First-principles data

AlCl3F on the Al/Ru-terminated (110) surface of RuAl by rev-vdW-DF2 -> d(Cl_ads–Ru_surf), shortest 2.56 Å, d(F_ads–Al_surf), shortest 2.03 Å, r_max(Al–Cl), adsorbate-internal bonds 2.18 Å, internal Al-F bond length of the adsorbate 1.74 Å